DFT (LDA) run on CuFeSeTe (Pmm2), +0.8% biaxial strain in the (001) plane finished: net magnetic moment = 0.00 μB per atom